a Ge dangling bond (backed by two Si and one Ge) with B in place of the Ge near the interface of SiO2 on relaxed Si0.5Ge0.5(001), 0.9 Å into the Si0.5Ge0.5 from interface 1
functional: TASK
remark: one site in one model; shallow levels aren't counted
lowest-energy charge state with the Fermi level at the Si0.5Ge0.5 valence band edge: 0.00 e
thermodynamically stable charge state at E_F = E_CBM in Si0.5Ge0.5: -1 e